We ran PET-OMat-S (machine-learned potential) on In2AlGa5B2P10 (Cm, No. 8) and found that its ΔEf is -0.20 eV/atom.